Calculated properties

LDA predicts that a (110)-oriented Sc4AgZn surface in P4/mmm (film 6.9 angstroms in thickness) (remark: doubtful: it includes the strain energy of another functional's geometry) has a surface energy σ of 1.24 J/m².
r2SCAN predicts that the (110) surface of AmP in Fm-3m (11.9 Å film) has a surface energy σ of 1.31 J/m².